First-principles data

Crystal & System & Theory & Remark & Local s spin magnetization inside the PAW sphere [electrons] & n$_p$↑ − n$_p$↓ within the atomic PAW sphere [electrons] \\
\hline
InGaZnO$_4$ (amorphous, low density, 4.75 g/cm³) & O atom (neighbours In at 2.05 Å (which has 3 O), In at 2.05 Å (5 O), In at 2.08 Å (4 O); 4.12 Å from the defect) at an O vacancy holding one H (charge 0; as H on metal; the missing O was bonded to 2 In and 1 Zn; nearest metals In at 2.1 Å, Zn at 2.5 Å, In at 2.5 Å, Zn at 2.6 Å and Zn at 3.7 Å) & LAK on r2SCAN geometries & a learned potential made the glass; this form is never the stable one in HSE06 & 0.006 & 0.066 \\